Calculated properties

Formula	System	Theory	Result
gaseous PbH4⁺	doublet, in loosely held pieces, cation of: lead tetrahydride	ωB97X-D3(BJ)	net atomic charge of lead in the Hirshfeld scheme 0.82 e; minimum Hirshfeld charge on a single H atom 0.02 e; highest Hirshfeld charge on any H atom 0.07 e; unpaired spin population on lead from Hirshfeld analysis 0.64; least positive Hirshfeld spin population of any hydrogen atom 0.00; maximum Hirshfeld atomic spin population for H 0.18
gaseous PbF4⁻	doublet, anion of: lead tetrafluoride	ωB97X-D3(BJ)	net atomic charge of lead in the Hirshfeld scheme 0.59 e; partial charge per F atom (Hirshfeld) -0.40 e; unpaired spin population on lead from Hirshfeld analysis 0.36; per-atom F Hirshfeld spin population 0.16
gaseous Pb(OH)3⁻	singlet, anion of: trihydroxolead	ωB97X-D3(BJ)	net atomic charge of lead in the Hirshfeld scheme 0.27 e; sum of the O and H Hirshfeld charges in each hydroxo ligand -0.42 e
gaseous Pb(OH)2⁻	doublet, anion of: dihydroxolead	ωB97X-D3(BJ)	net atomic charge of lead in the Hirshfeld scheme -0.14 e; sum of the O and H Hirshfeld charges in each hydroxo ligand -0.43 e; unpaired spin population on lead from Hirshfeld analysis 0.91; Hirshfeld spin population ρs of each hydroxo group 0.04
gaseous PbMe2	name: dimethyllead	ωB97X-D3(BJ)	net atomic charge of lead in the Hirshfeld scheme 0.40 e; Hirshfeld charge per methyl ligand -0.20 e